First-principles data

Q: What does r²SCAN give for the point defect H_{i}^{0} in MgNiO2 (R-3m) (28-atom supercell)?
A: The maximum host-atom displacement is 0.256 Å.

Task: estimate the PBE result for a neutral H interstitial in spinel CdIn2O4 (Fd-3m) (28-atom cell).
Answer: maximum host-atom displacement 0.428 Å

Task: estimate the PBEsol result for the point defect Ga_{i}^{0} in Ga4SeS3 (Pm) (32-atom supercell).
Answer: maximum host-atom displacement 0.822 Å

Q: What does PBE give for the point defect Br_{i}^{0} in KO3Br (R3m) (45-atom supercell)?
A: The maximum host-atom displacement is 1.312 Å.

Q: What does PBEsol give for the point defect Vac_{O}^{0} (site 2 of 4) in Hf3ZrO8 (P-4m2) (48-atom supercell)?
A: The maximum host-atom displacement is 0.092 Å.

Q: What does PBE give for the point defect Li_{i}^{0} in Li5TiP3 (P-1) (36-atom supercell)?
A: The maximum host-atom displacement is 0.150 Å.

Q: What does PBE+D3(BJ) give for the point defect F_{i}^{0} in Janus SnSSe (P3m1) (27-atom supercell)?
A: The maximum host-atom displacement is 1.698 Å.

Q: What does PBEsol give for the point defect Zn_{i}^{0} in SrZn2P2 (P-3m1) (30-atom supercell)?
A: The maximum host-atom displacement is 0.135 Å.